DFT results

1. SnSi3C4 (space group P-43m), uniaxial [111] strain of -2.4%: GGA-PBEsol (remark: without LO-TO splitting) maximum zone-center phonon frequency (no LO-TO splitting) 802 1/cm
2. SrPbZrTiO6 (space group F-43m), biaxial ε_∥ = +2.4%, (001) plane: GGA-PBE crystallographic density D_x 6.346 g cm⁻³, mean nearest-neighbour (NN) spacing 2.176 Å, minimum first-shell coordination distance d_min of Zr 2.070 Å, maximum first-shell Zr–neighbour separation r_max 2.133 Å, perpendicular strain ε_⊥ along the (001) normal -1.430 %
3. VGe2Sb (space group R3m): GGA-PBEsol length of lattice vector a 3.632 Å, c 20.10 Å, crystallographic density D_x 6.898 g cm⁻³, mean nearest-neighbour (NN) spacing 2.571 Å, minimum first-shell coordination distance d_min of Ge 2.519 Å, maximum first-shell Ge–neighbour separation r_max 3.012 Å
4. Ir3NiSi8 (space group Pmmm): MACE-MPA-0 (machine-learned potential) cell volume per atom 15.1 A^3/atom